Computed values

Formula  Symmetry  Case  Theory  Result
(10-14) rhombohedral perovskite lanthanum aluminium oxide surface  -  slab: large  the study of adsorption in HSE06 (starting from r2SCAN's structures)  adsorption energy of OH by HSE06 1.29 eV
KNb3O8  Cmcm  (010) surface, slab: large  the study of adsorption in HSE06 (starting from r2SCAN's structures)  adsorption energy of OH by HSE06 2.53 eV
(111) V$_3$Cr$_3$C surface  Fd-3m  -  the study of adsorption in HSE06 (starting from r2SCAN's structures)  adsorption energy of OH by HSE06 -2.44 eV; adsorption energy of Cl by HSE06 -2.85 eV; adsorption energy of Cl less that of OH by HSE06 -0.41 eV
(0001) Ni$_5$Nb$_4$O$_{15}$ surface  P-3  slab: large  the study of adsorption in HSE06 (starting from r2SCAN's structures)  adsorption energy of OH by HSE06 1.33 eV